Computed values

With r2SCAN+rVV10, we obtain for amorphous Y50Si29Zr21 oxide (remark: a learned potential made the glass; this method failed its lab check; its conductivities tend to be low) a thermal conductivity (Allen-Feldman, 300 K) of 0.808 W m-1 K-1 and a D_th at 300 K of 0.356 mm²/s.
With r2SCAN+rVV10, we obtain for amorphous Y86La8Al6 oxide (remark: a learned potential made the glass; this method failed its lab check; its conductivities tend to be low) a thermal conductivity (Allen-Feldman, 300 K) of 0.896 W m-1 K-1 and a D_th at 300 K of 0.390 mm²/s.
With r2SCAN+rVV10, we obtain for amorphous SbPS (atomic ratio Sb:P:S = 8:13:79) (remark: a learned potential made the glass; this method failed its lab check; its conductivities tend to be low) a thermal conductivity (Allen-Feldman, 300 K) of 0.164 W m-1 K-1 and a D_th at 300 K of 0.125 mm²/s.
Calculations on amorphous Ge50Te30Se20 with r2SCAN+rVV10 (remark: a learned potential made the glass; this method failed its lab check; its conductivities tend to be low) yield a thermal conductivity (Allen-Feldman, 300 K) of 0.187 W m-1 K-1 and a D_th at 300 K of 0.134 mm²/s.